Computed values

formula; space group; system; theory; remark; ΔE_f [eV per atom]
GaCI; P-3m1, No. 164; -; rev-vdW-DF2; -; 0.18
Ag2SnCl6; Fm-3m, No. 225; -; GGA-PBE; -; -0.53
InGaNSb; R3m, No. 160; -; TPSS; doubtful: it includes the strain energy of another functional's geometry; 0.15
Ti2CdN2; P4mm; -; LAK; -; -0.90
Tl4Ga4SSe7; P3m1, No. 156; -; r2SCAN meta-GGA; doubtful: it includes the strain energy of another functional's geometry; -0.42
Sn4SSe2Te; Cm, No. 8; -; GGA-PBE; -; -0.42
WTaTe4; -; 2D sheet; GGA-PBEsol; -; -0.20
Pt2Pd2Si3Ge; Pm, No. 6; -; GGA-PBE; -; -0.57
RbYHf2O6; P4/mmm, No. 123; -; MACE-MPA-0 (machine-learned potential); -; -3.30
Ti2Cd; I4/mmm; -; PET-OMAD-S (machine-learned potential); -; -0.11
CaRu2P2; I4/mmm, No. 139; -; GGA-PBE; doubtful: it includes the strain energy of another functional's geometry; -0.92
Co6GeSi; P4/mmm, No. 123; -; DFT-LDA; doubtful: it includes the strain energy of another functional's geometry; -0.21
SnMoS2Se2; P2/m, No. 10; -; GGA-PBEsol; doubtful: it includes the strain energy of another functional's geometry; -0.45
In8PAs7; R3, No. 146; -; PET-OMat-S+D3(BJ) (machine-learned potential); -; -0.09
V2S5; Cmmm, No. 65; initial space group P2/m; DFT-LDA; -; -0.62
TaNbW2Se8; P-6m2, No. 187; -; MACE-MPA-0 (machine-learned potential); doubtful: it includes the strain energy of another functional's geometry; -0.68
In2GaAl2Sb5; Cm, No. 8; -; PET-MAD-S 1.6 (machine-learned potential); -; -0.24
WMoO6; P4/mmm, No. 123; -; DFT-LDA; -; -2.37
LiNi; Pm-3m; -; WC; doubtful: it includes the strain energy of another functional's geometry; 0.23
TiSSe; Imm2; -; PBE+D3(BJ); -; -1.12
MoReS4; -; 2D sheet; GGA-PBEsol; -; -0.67
Al2NP; P3m1, No. 156; -; SCAN; -; -0.86
VAu4Zn9; C2/m, No. 12; -; GGA-PBE; -; -0.10
HfTa2CN2; P3m1, No. 156; -; r2SCAN meta-GGA; -; -1.18